Calculations on the (C_{O}–Fe_{Ga}) defect complex in monoclinic Ga2O3 (lowest-energy configuration for each charge state) with HSE (remark: the supercell may bias an open shell's anisotropy; not checked against measurements) yield a shift of the defect formation energy on -1.5% hydrostatic volume change, q = -1, Fermi level pinned at the valence band maximum of 121 meV, a shift of the defect formation energy on +1.5% hydrostatic volume change, q = -1, Fermi level pinned at the valence band maximum of -120 meV, a ΔE_form (-2% biaxial strain, (001) plane, q = -1, EF at VBM) of 318 meV, a ΔE_form (+2% biaxial strain, (001) plane, q = -1, EF at VBM) of -453 meV, a strain-induced shift in formation energy for charge state q = -1 with EF at the valence band maximum, uniaxial stress along [100], ε = -1% of 43 meV and a strain-induced shift in formation energy for charge state q = -1 with EF at the valence band maximum, uniaxial stress along [100], ε = +1% of -45 meV. With HSE, we obtain for the (Al_{Ge}–F_{i}) defect complex in Ge-I (lowest-energy configuration for each charge state) a shift of the defect formation energy on -1.5% hydrostatic volume change, q = -2, Fermi level pinned at the valence band maximum of 75 meV, a shift of the defect formation energy on +1.5% hydrostatic volume change, q = -2, Fermi level pinned at the valence band maximum of -75 meV, a strain-induced change in formation energy of the defect in charge state -2 with the Fermi level at the valence band maximum, most favourable orientation, (001) biaxial strain of -2% of -73 meV, a formation enthalpy change of the defect in charge state -2 with uniaxial loading along [110] to -1% strain, preferred orientation, Fermi energy at the valence-band edge of -124 meV and a formation enthalpy change of the defect in charge state -2 with uniaxial loading along [110] to +1% strain, preferred orientation, Fermi energy at the valence-band edge of -140 meV. Calculations on the (C_{N}–Zr_{Al}) defect complex in wurtzite AlN (lowest-energy configuration for each charge state) with HSE (remark: not checked against measurements) yield a hydrostatic strain-induced shift in formation energy for charge state q = 0 at ΔV/V = -1.5% of 233 meV, a hydrostatic strain-induced shift in formation energy for charge state q = 0 at ΔV/V = +1.5% of -226 meV, a ΔE_form (-2% biaxial strain, (001) plane, q = 0) of 666 meV, a ΔE_form (+2% biaxial strain, (001) plane, q = 0) of -640 meV, a strain-induced shift in formation energy for the lowest-energy defect orientation, uniaxial stress along [100], -1% strain, q = 0 of 114 meV and a strain-induced shift in formation energy for the lowest-energy defect orientation, uniaxial stress along [100], +1% strain, q = 0 of -118 meV. Calculations on the (Te_{As}–Zn_{Ga}) defect complex in CuAu-I ordered InGaAs2 (P-4m2, no. 115) (ordered alloy, ground-state structure in each charge state) with HSE (remark: not checked against measurements) yield a hydrostatic strain-induced shift in formation energy for charge state q = 0 at ΔV/V = -1.5% of 75 meV, a hydrostatic strain-induced shift in formation energy for charge state q = 0 at ΔV/V = +1.5% of -73 meV, a ΔE_form (-2% biaxial strain, (001) plane, q = 0) of 115 meV, a ΔE_form (+2% biaxial strain, (001) plane, q = 0) of -120 meV, a formation energy at -1% strain under uniaxial stress along [100] (tetragonal axes) relative to the unstrained crystal, charge state 0, energetically most favourable orientation of 23 meV and a formation energy at +1% strain under uniaxial stress along [100] (tetragonal axes) relative to the unstrained crystal, charge state 0, energetically most favourable orientation of -35 meV.